[hybrid DFT (HSE06)] HoAl3 (Pm-3m): undoped Seebeck coefficient (300 K) = 0 μV/K, undoped Seebeck coefficient (600 K) = 0 μV/K, undoped Seebeck coefficient (900 K) = -1 μV/K
[DFT (r2SCAN)] rhombohedral AuScO2 (R-3m) (remark: without LO-TO splitting): highest zone-center phonon = 667 cm-1
[DFT (r2SCAN)] hexagonal CaCu5 (P6/mmm): plasma energy = 6.5 eV, root mean square Fermi speed = 0.81 ×10⁶ m/s, coupling weighted logarithmic mean phonon energy = 15 meV, coupling weighted root mean square phonon energy = 18 meV, lambda times mean square phonon energy = 67 meV², phonon energy below which half of lambda lies = 14 meV
[r2SCAN with spin–orbit coupling] rhombohedral ordered Ga1.5Al0.5O3 (R-3), electron transport: Seebeck coefficient at 600 K (doping 1e+18 per cm³) = -427 μV/K, Seebeck coefficient at 600 K (doping 1e+19 per cm³) = -235 μV/K, Seebeck coefficient at 600 K (doping 1e+20 per cm³) = -82 μV/K